| formula | symmetry | theory | screening wavenumber [Å⁻¹] |
|---|---|---|---|
| Sc24Al40O95S | P1 | a fit to the RPA's screening (on r2SCAN's bands) | 1.43 |
| Sr3Al2O6 | C2/c | a fit to the RPA's screening (on r2SCAN's bands) | 1.38 |